First-principles data

HfZr2 (P6/mmm) by DFT (r2SCAN) → average volume per atom 22.6 Å3/atom
half-Heusler PdSbSc (F-43m) by DFT (r2SCAN) → modulus of rigidity (G) 51 GPa, E 131 GPa
orthorhombic BrClSr (Pnma) by AFQMC on cohesion (with the RPA's size correction) → AFQMC cohesive energy 4.116 eV atom⁻¹, correlation fraction of the cohesive energy (E_coh^corr/E_coh) 23 %
orthorhombic AlCoFe2 (Immm) by DFT (r2SCAN) → calculated bandgap energy 0.00 eV